DFT results

| formula | symmetry | method | result |
|---|---|---|---|
| Eu1 In4 | #12 | DFT-r2SCAN | europium 5d occupation number per atom 1.6; Eu 5d-band center vs. EF (occupied states) -3.02 eV; europium 4f occupation number per atom 6.9; Eu 4f-band center vs. EF (occupied states) -0.54 eV; indium 5s occupation number per atom 1.1; In 5s-band center vs. EF (occupied states) -5.79 eV |
| CsNpVCl6 | P312 | r2SCAN+U+rVV10 | volume per atom 34.0 A^3/atom |
| GdPd2Si2 | I4/mmm | DFT-r2SCAN | absorption cross section per unit volume of a small sphere in water from 400 to 700 nm 27 μm²/μm³; absorption cross section per unit volume of a small sphere in water from 700 to 1350 nm 6.1 μm²/μm³ |
| K2 O6 Rh2 Sn1 | #12 | r2SCAN + SOC | bandgap (r2SCAN, SOC included) 2.12 eV |